compound; space group; functional; result
ScInNa2S4; P-3m1; r²SCAN0; calculated Eg (direct) 4.144 eV
NbTa2TiC4; P4/mmm; DFT-r2SCAN; cell volume per atom 11 Å3/atom